With r²SCAN, we obtain for InAlAsSb [Pm] a lattice parameter along the a axis of 7.504 angstrom, a unit cell dimension b of 4.329 angstrom and a lattice parameter c of 7.516 angstrom.
With r²SCAN, we obtain for N substituting for C in CaC2-II [C2/c] (1 in 16) a substitutional energy of -1.26 eV.
Calculations on corundum-type In2O3(0001) [R-3c] (film thickness 4.9 Å) with HSE06@PBE yield an ionization energy of 6.77 eV. When In2O3 (Ia-3) is measured, the ionisation energy is 8.15 eV.
With r2SCAN+D3(BJ), we obtain for a sheet of MgAl2H8 [P-3m1] (2 layers) (remark: doubtful) a mean interlayer distance of 5.771 angstrom.
With PBEsol, we obtain for Mg2CdZnTe4 [P3m1] a lattice parameter along the a axis of 4.485 angstrom and a lattice parameter c of 14.80 angstrom.
Calculations on Si8Ge7C [F-43m] with PBEsol yield an average volume per atom of 19.6 Å³ per atom.
With SevenNet-l3i5 (machine-learned potential), we obtain for Mo3TlTe3(0001) [P63/m] (film thickness 6.9 Å) a γ_surf of 0.58 J/m².
Calculations on the (11-20) surface of InTiAs2 [P3m1] (4.2 Å film) with PET-OMat-S (machine-learned potential) yield a γ_surf of 0.36 J/m².
With PBE, we obtain for the (010) surface of HfSnO4 [P21/c] (7.2 Å film) a computed energy gap of 2.37 eV.
With PBE+D3(BJ), we obtain for substitutional Te on the Cl site in orthorhombic CaCl2 [Pnnm] (1 of 16 replaced) (remark: doubtful: it includes the strain energy of another functional's geometry) a substitutional energy of 3.74 eV.
Calculations on the (110) surface of YAl2N3 [Cmc21] (15.0 Å film) with LAK (remark: doubtful: it includes the strain energy of another functional's geometry) yield a γ_surf of 1.72 J/m².
Calculations on Sc6VTe2 [P-62m] with r²SCAN yield an average volume per atom of 22.8 Å³ per atom.
With PBEsol, we obtain for GeSiO4(100) [Cmmm] (film thickness 9.1 Å) an ionization energy of 7.79 eV.
With PBEsol, we obtain for a neutral Al-on-In antisite defect in CdInAlO4 [Cm] (28-atom supercell, -1.6% in-plane biaxial strain, (11-20)-oriented in the ordered crystal's frame, pure-element reservoirs) (remark: doubtful) an E_form of -2.87 eV.
With MACE-MPA-0 (machine-learned potential), we obtain for Ti2GeSi3(100) [C2] (film thickness 8.4 Å) a γ_surf of 1.67 J/m².
Calculations on the (0001) surface of Au2Cu [P-3m1] (6.7 Å film) with EAM (force field) yield a γ_surf of 1.17 J/m².